Computed values

Crystal	Case	Method	Remark	Work function φ [eV]
Nb2S3Te	2D sheet, uniaxial strain of +1.6% parallel to the shortest primitive vector, no Poisson relaxation	mBEEF	doubtful	6.1
NbSnSe4	2D sheet	r2SCAN+SOC	-	5.5